KNi<sub>3</sub>Sn<sub>5</sub> (space group P6/mmm)
functional: r2SCAN
ρ<sub>calc</sub>: 6.20 g cm⁻³
E<sub>hull</sub> (compound itself excluded from the hull): 38 meV/atom
atomisation energy per atom: 3.64 eV/atom
density of states at the Fermi level: 0.61 per eV per atom

beta-lutetium disilicate
functional: r2SCAN
ρ<sub>calc</sub>: 6.24 g cm⁻³
E<sub>hull</sub> (compound itself excluded from the hull): -20 meV/atom
atomisation energy per atom: 6.93 eV/atom
experiment: density = 6.23 g/cm³ (thortveitite type, monoclinic)

K2Ti2O5 (space group C2/m)
functional: r2SCAN
ρ<sub>calc</sub>: 3.01 g cm⁻³
E<sub>hull</sub> (compound itself excluded from the hull): 0 meV/atom
atomisation energy per atom: 5.72 eV/atom

Pb<sub>3</sub>O<sub>2</sub>Br<sub>2</sub> (space group Pnma)
functional: r²SCAN+rVV10
ρ<sub>calc</sub>: 7.68 g cm⁻³
E<sub>hull</sub> (compound itself excluded from the hull): -21 meV/atom
atomisation energy per atom: 3.83 eV/atom

BaPt<sub>5</sub>Si (space group P4/mmm)
functional: PBEsol
ρ<sub>calc</sub>: 15.50 g cm⁻³
density of states at the Fermi level: 0.48 per eV per atom

CaAg (space group Cmcm)
functional: r2SCAN
ρ<sub>calc</sub>: 4.58 g cm⁻³
E<sub>hull</sub> (compound itself excluded from the hull): -31 meV/atom
atomisation energy per atom: 2.78 eV/atom
density of states at the Fermi level: 0.62 per eV per atom

LaAlO3 (space group Imma)
functional: r2SCAN
ρ<sub>calc</sub>: 6.51 g cm⁻³
E<sub>hull</sub> (compound itself excluded from the hull): -70 meV/atom
atomisation energy per atom: 6.83 eV/atom
experiment: LaAlO3 (rhombohedral perovskite, R-3c): density = 6.51 g/cm³

calcite-type aluminium orthoborate
functional: r²SCAN+rVV10
ρ<sub>calc</sub>: 3.62 g cm⁻³
E<sub>hull</sub> (compound itself excluded from the hull): -21 meV/atom
atomisation energy per atom: 6.73 eV/atom

Laves phase KBi<sub>2</sub>
functional: r2SCAN
ρ<sub>calc</sub>: 7.03 g cm⁻³
E<sub>hull</sub> (compound itself excluded from the hull): -28 meV/atom
atomisation energy per atom: 2.16 eV/atom
density of states at the Fermi level: 0.39 per eV per atom

Rb<sub>3</sub>TaO<sub>4</sub> (space group Pnma)
functional: r2SCAN
ρ<sub>calc</sub>: 4.68 g cm⁻³
E<sub>hull</sub> (compound itself excluded from the hull): -95 meV/atom
atomisation energy per atom: 5.11 eV/atom

ScZrS<sub>2</sub> (space group P6<sub>3</sub>/mmc)
functional: r2SCAN
ρ<sub>calc</sub>: 4.65 g cm⁻³
E<sub>hull</sub> (compound itself excluded from the hull): 72 meV/atom
density of states at the Fermi level: 0.53 per eV per atom

MgNiH<sub>3</sub> (space group Pm-3m)
functional: r2SCAN
ρ<sub>calc</sub>: 3.92 g cm⁻³
E<sub>hull</sub> (compound itself excluded from the hull): 32 meV/atom
atomisation energy per atom: 2.86 eV/atom
density of states at the Fermi level: 0.12 per eV per atom

Hf<sub>2</sub>NbTe<sub>2</sub> (space group I4/mmm)
functional: vdW-DF3-opt2
ρ<sub>calc</sub>: 9.91 g cm⁻³
E<sub>hull</sub> (compound itself excluded from the hull): -25 meV/atom
density of states at the Fermi level: 0.47 per eV per atom

AgPbO<sub>2</sub> (space group C2/m)
functional: r2SCAN
ρ<sub>calc</sub>: 8.07 g cm⁻³
E<sub>hull</sub> (compound itself excluded from the hull): 63 meV/atom
atomisation energy per atom: 3.56 eV/atom

Cs<sub>2</sub>RbBiF<sub>6</sub> (space group Fm-3m)
functional: r2SCAN
ρ<sub>calc</sub>: 4.74 g cm⁻³
E<sub>hull</sub> (compound itself excluded from the hull): 19 meV/atom
atomisation energy per atom: 3.79 eV/atom

LiTaN<sub>2</sub> (space group P-6m2)
functional: r²SCAN+rVV10
ρ<sub>calc</sub>: 8.13 g cm⁻³
E<sub>hull</sub> (compound itself excluded from the hull): 267 meV/atom
atomisation energy per atom: 5.94 eV/atom
density of states at the Fermi level: 0.16 per eV per atom

Li<sub>3</sub>Ge<sub>4</sub>Br<sub>11</sub> (space group C2/m)
functional: r²SCAN+D4
ρ<sub>calc</sub>: 3.97 g cm⁻³
E<sub>hull</sub> (compound itself excluded from the hull): 20 meV/atom

Cu2ZnGeS4 (space group Pc)
functional: r²SCAN+rVV10
ρ<sub>calc</sub>: 4.46 g cm⁻³
E<sub>hull</sub> (compound itself excluded from the hull): -3 meV/atom
atomisation energy per atom: 3.85 eV/atom
experiment: Cu2ZnGeS4 (orthorhombic wurtz-stannite, Pmn21): density = 4.37 g/cm³ (observed)

WReAl (space group I4mm)
functional: r2SCAN
ρ<sub>calc</sub>: 14.79 g cm⁻³
atomisation energy per atom: 6.54 eV/atom
density of states at the Fermi level: 0.30 per eV per atom

In<sub>3</sub>PS<sub>2</sub> (space group P3m1)
functional: r²SCAN+rVV10
ρ<sub>calc</sub>: 4.65 g cm⁻³
E<sub>hull</sub> (compound itself excluded from the hull): 42 meV/atom
atomisation energy per atom: 3.49 eV/atom

CsHgCl<sub>3</sub> (space group I4/mmm)
functional: r²SCAN+rVV10
ρ<sub>calc</sub>: 4.86 g cm⁻³
E<sub>hull</sub> (compound itself excluded from the hull): -8 meV/atom
atomisation energy per atom: 2.59 eV/atom

magnesium metaniobate (space group R3)
functional: r²SCAN+rVV10
ρ<sub>calc</sub>: 4.67 g cm⁻³
atomisation energy per atom: 6.56 eV/atom
experiment: MgNb2O6 (magnocolumbite, Pbcn): density = 4.99 g/cm³

BaPdH<sub>4</sub> (space group Immm)
functional: r²SCAN+rVV10
ρ<sub>calc</sub>: 4.90 g cm⁻³
E<sub>hull</sub> (compound itself excluded from the hull): -4 meV/atom
atomisation energy per atom: 3.15 eV/atom

Ta<sub>2</sub>B<sub>2</sub>O<sub>7</sub>(C<sub>2</sub>O<sub>4</sub>) (space group Amm2)
functional: r²SCAN+rVV10
ρ<sub>calc</sub>: 3.23 g cm⁻³
atomisation energy per atom: 6.77 eV/atom